{"compound": "Sb for Si in plane 1 (site 1, with 4 Si as neighbours) at a contact of amorphous Pt0.50Si0.50 on Si, sample 1", "method": "a tunnelling model on HSE06 + SOC", "log10(ρc [Ω·cm²])": -8.87}